[the Wannier-Mott model (on r2SCAN's masses and permittivity)] NaInGeSe4 (P2_1/c) (remark: by the Wannier-Mott model): lowest singlet exciton binding energy based on G0W0 quasiparticle energies = 0.104 eV
[the Wannier-Mott model (on r2SCAN's masses and permittivity)] In2GeSe (I-42d) (remark: by the Wannier-Mott model): lowest singlet exciton binding energy based on G0W0 quasiparticle energies = 0.001 eV